First-principles data

compound & space group & method & lowest optical phonon at the zone centre (negative if imaginary) [cm⁻¹] \\
\hline
tetragonal LaYSbN$_2$ & I4mm & DFT-PBEsol & 54.18 \\